| formula | symmetry | system | functional | remark | result |
|---|---|---|---|---|---|
| subsurface B interstitial in NiSi(010) (Ni/Si termination) | - | b < a < c setting, B coverage 1.7 nm⁻², lowest-energy site ≤ 2.15 Å deep | BEEF-vdW on rescaled rev-vdW-DF2 geometries | the same calculation in rev-vdW-DF2 missed its lab check on pure metals; a host atom moved far off its site; metastable, as a structure with a displaced host atom lies over 1 eV lower | formation energy of absorbed B from gas-phase BH<sub>3</sub> with 3/2 H<sub>2</sub>(g) as by-product (negative means exothermic) 0.42 eV; relative energy vs. surface B 0.69 eV |
| β-Si<sub>3</sub>N<sub>4</sub> (0001) with surface densities of 6.0 nm⁻² for OH and 6.0 nm⁻² for NH | - | surface O atom (bonded to H and Si, and to Ga of the adsorbate; accepting an H bond from N, donating an H bond to N; 0.1 Å below the adsorbate-free surface's top heavy atom) beside intact adsorbed GaMe3, 0.67 nm⁻² coverage | r2SCAN on r2SCAN+rVV10 geometries | the surface is metastable, as it has a lower form | ground-state Bader charge of O -1.51 e; atoms-in-molecules (AIM) charge on O with the core vacancy present and its charge counted -0.93 e |
| defect complex of an oxygen vacancy and an added sulfur atom near the a-HfO<sub>2</sub>/a-InGa<sub>3</sub>Zn<sub>2</sub>O<sub>8</sub> heterointerface | - | depth in a-InGa<sub>3</sub>Zn<sub>2</sub>O<sub>8</sub> = 0.7 Å, relative to interface 1 | r2SCAN meta-GGA | one site in one model; one charge is only metastable; the glass itself may hold the carrier; includes a wider rearrangement of the stack; an unsure charge correction; the same calculation in HSE06 missed its lab check | defect level (+6/+5) above E<sub>V</sub> of a-InGa<sub>3</sub>Zn<sub>2</sub>O<sub>8</sub> 2.43 eV |
| reaction Rh(EtCp)(chd)* → Rh(chd)* + (EtCp)* on Rh(111) precovered with 7.6 O per nm² | - | 1.57 nm² cell, chd: 1,3-cyclohexadiene | r2SCAN+rVV10//rev-vdW-DF2 | the same calculation in rev-vdW-DF2 missed its lab check on clean surfaces' barriers; the energy of spin polarization is rev-vdW-DF2's; the layer rearranges into a lower form than its reference; includes a transfer of charge that depends on the cell, and is probably overstated; the layer has a lower arrangement that the search missed; counts from the reactant's rearranged layer; the top may be too high, as its layer is in a higher form than the reactant's; the search may have missed a lower arrangement of the layer; DFT didn't follow the whole path; the slab's lower magnetic state isn't used | activation barrier relative to the adsorbed reactant 1.15 eV |
| planar-constrained hexagonal h-GaN with 16.7% of the cations replaced by Be and 16.7% by Zr | - | fully relaxed Ga<sub>32</sub>Be<sub>8</sub>Zr<sub>8</sub>N<sub>48</sub> supercell, one special quasi-random structure | HSE06 on r2SCAN+rVV10 geometries | not checked against measurements | ΔE<sub>v</sub> relative to wurtzite (anion alignment) 0.92 eV; E<sub>CBM</sub> − E<sub>CBM</sub>(wurtzite), aligned at the anions -0.11 eV |
| hydroxylated (0001) surface of wurtzite ZnO with 5.6 bridging OH groups per nm² | - | N atom (in C5H14NOSn; bonded to 2 C and Sn, and to Zn of the surface) of the adsorbed product of the step O-Sn(iPr)(NMe2)2* + H2O → O-Sn(iPr)(NMe2)(OH)* + HNMe2 (earlier: Sn(iPr)(NMe2)3 binds at O-H and loses NMe2 as HNMe2), 0.92 nm⁻² coverage | r2SCAN ΔSCF on r2SCAN+rVV10 geometries | not checked against measurements; the slab has an unscreened polarization field; the product may have lower forms | core-level N 1s binding-energy shift (relative to N bonded to 2 C and Sn in gaseous Sn(iPr)(NMe2)3) -1.70 eV; initial-state part of the N 1s shift (relative to N bonded to 2 C and Sn in gaseous Sn(iPr)(NMe2)3) -0.48 eV; final-state (screening) part of the N 1s shift (relative to N bonded to 2 C and Sn in gaseous Sn(iPr)(NMe2)3) -1.22 eV |
| AlI(ads) → Al(ads) + I(ads) on NiAl(100) (Al termination) | - | - | optB88-vdW//rev-vdW-DF2 | this method puts whole depositions too far uphill | reaction energy relative to isolated adsorbed species, without coadsorbate interactions -0.44 eV |
| bare rutile GeO2(110) | - | ordered monolayer of the thiol C4H10S (R-SH → RS* + H*, R = butyl, H* on a surface anion) | BEEF-vdW on rev-vdW-DF2 geometries | not checked against measurements; sensitive to the slab's thickness; a small difference, which magnifies errors | reaction energy per additional molecule as coverage goes from 2.80 to 3.74 nm⁻² (negative if favourable) 0.1 eV |
| vacuum-separated HfO<sub>2</sub> (110) slab containing 6 cation planes and constructed from the tetragonal structure (space group P42/nmc) | - | indices for (a, b, c) = (3.6, 3.6, 5.2) Å, 1 NH<sub>3</sub>(ads) per 26 Å² on each side | r2SCAN+rVV10 | not checked against measurements; it may have no barrier to the lower form; sensitive to the arrangement of H; only metastable | vacuum-level difference ΔE<sub>vac</sub> between the two sides (absolute value) 0.02 eV |
| non-crystalline In–Ga–Zn oxide with [In]:[Ga]:[Zn] = 1:2:1 | - | Ga atom (bonded to 4 O at 1.82 to 1.91 Å), sample 8, generated by quenching, no defect introduced | HSE06 on r2SCAN geometries | such values missed their lab check; a learned potential made the glass; the sign means little, as η is near 1 | ⁷¹Ga quadrupolar coupling constant C_Q -10.2 MHz |
| amorphous indium gallium oxide with an atomic In:Ga ratio of 1:1 | - | O atom (bonded to 2 In and 2 Ga; to 1 In and 2 Ga without the defect; 3.20 Å from the defect) at an O vacancy (charge +2; the missing O was bonded to 1 In and 2 Ga; nearest metals Ga at 1.9 Å, Ga at 2.1 Å, In at 2.4 Å, In at 3.4 Å and In at 3.6 Å) | r2SCAN meta-GGA | such values missed their lab check; a learned potential made the glass; the sign means little, as η is near 1 | nuclear quadrupole coupling constant C_Q of ¹⁷O -4.23 MHz; η<sub>Q</sub> 0.94 |
| wurtzite GaN | P6<sub>3</sub>mc | Ga-Cd pair (Ga<sub>i</sub>–Cd<sub>Ga</sub>), charge +1, spin 1/2, about Cs symmetry, nucleus: N with 5 Ga at 2.00 to 2.17 Å, 2.02 Å from the atom with the most spin, mean of 2 alike | r2SCAN on HSE06 geometries | this charge is never the stable one | ¹⁴N quadrupole coupling constant e²qQ/h 0.70 MHz; spin density integrated over the atom's Voronoi cell 0.061 electrons |